First-principles data

Compound, Symmetry, System, Functional, Remark, Result
SnRuPr(001), Pnma, "outermost layer Pr, subsurface Sn", DFT (r2SCAN), -, γ_surf 1.3 J/m^2
ZnMn3C(110), Pm-3m, "outermost layer MnZnC, subsurface 2 Mn", DFT (r2SCAN), -, work function φ 4.3 eV
Zr3O3N2, Cmcm, zirconium self-interstitial (Zr_i), hybrid DFT (HSE06), further charges may be stable, (+1/0) CTL above the VBM 3.26 eV; (+1/0) CTL below the CBM 0.82 eV
YPS, Pnma, "(100) surface, ending in P over YS", DFT (r2SCAN), -, γ_surf 0.8 J/m^2
ZrPtGe, Pnma, "(001) surface, ending in Pt over Ge", DFT (r2SCAN), -, "shift of the outer Pt atoms toward the vacuum, relative to the slab midplane -0.26 Å"
Ag2O3, Fdd2, "(010) surface, ending in O over Ag, from the bulk band edges", DFT (r2SCAN), -, electron affinity (EA) 6.1 eV
clinopyroxene magnesium metagermanate(001), C2/c, "outermost layer O, subsurface 2 O, from the bulk band edges", hybrid DFT (HSE06), -, ionisation energy 8.3 eV
RhScMgO4(101), Imma, "outermost layer a half layer of Sc, subsurface Mg, from the bulk band edges", DFT (r2SCAN), -, ionisation energy 3.2 eV